r2SCAN with a full core hole gives an O atom (neighbours Ga at 2.05 Å (which has 5 O), Zn at 2.05 Å (4 O), In at 2.11 Å (5 O), In at 2.12 Å (5 O)) in a-InGaZnO (In:Ga:Zn = 3:1:1) (defect-free, quenched sample 3, 1 eV broadening, energy scale calibrated to ZnO's measured peak) (remark: such values missed their lab check; a learned potential made the glass) an E$_{onset}$ (O K-edge, σ = 0.25 Mb) of 532.07 eV, an O K-edge XAS centroid (528–548 eV) of 538.43 eV, an energy of the 1st of 3 peaks in the oxygen K-edge X-ray absorption spectrum of 534.5 eV, an O K-edge absorption peak energy (2nd of 3 peaks) of 538.6 eV and an O K-edge XANES peak position (peak 3 of 3) of 544.7 eV.
r2SCAN with a full core hole predicts that an O atom (neighbours Ga at 1.85 Å (which has 4 O), Ga at 1.87 Å (4 O), Zn at 2.02 Å (4 O)) in amorphous In-Ga-Zn oxide (In:Ga:Zn = 1:3:2) (defect-free, quenched sample 1, rearranged to a lower form, 1 eV broadening, energy scale calibrated to ZnO's measured peak) (remark: such values missed their lab check; a learned potential made the glass) has an E$_{onset}$ (O K-edge, σ = 0.25 Mb) of 532.73 eV, an O K-edge XAS centroid (528–548 eV) of 538.42 eV, an energy of the 1st of 2 peaks in the oxygen K-edge X-ray absorption spectrum of 535.3 eV and an O K-edge absorption peak energy (2nd of 2 peaks) of 543.9 eV.
r2SCAN with half a core hole gives an O atom (neighbours Ga at 1.86 Å (which has 5 O), Ga at 1.88 Å (6 O), In at 2.07 Å (4 O); 3.52 Å from the defect) at an O vacancy (charge 0; the missing O was bonded to 1 In and 3 Ga; nearest metals In at 1.5 Å, Ga at 1.6 Å, Ga at 2.7 Å, Ga at 2.7 Å and Ga at 3.1 Å) in amorphous InGaO_x (In/Ga = 1/1) (1 eV broadening, energy scale calibrated to ZnO's measured peak) (remark: such values missed their lab check; a learned potential made the glass; includes a lasting rearrangement of the glass) an E$_{onset}$ (O K-edge, σ = 0.25 Mb) of 532.26 eV, an O K-edge XAS centroid (528–548 eV) of 539.52 eV, an energy of the 1st of 4 peaks in the oxygen K-edge X-ray absorption spectrum of 534.1 eV, an O K-edge absorption peak energy (2nd of 4 peaks) of 535.3 eV, an O K-edge XANES peak position (peak 3 of 4) of 539.5 eV and a location of the 4th of 4 maxima in the O K-edge absorption cross-section of 542.1 eV.
r2SCAN with half a core hole predicts that the mean spectrum of 8 random O atoms in amorphous InGaZnO4 (defect-free, quenched sample 7, 1 eV broadening, energy scale calibrated to ZnO's measured peak) (remark: such values missed their lab check; a learned potential made the glass) has an E$_{onset}$ (O K-edge, σ = 0.25 Mb) of 532.06 eV, an O K-edge XAS centroid (528–548 eV) of 539.02 eV and an O K-edge absorption peak energy (single peak) of 538.3 eV.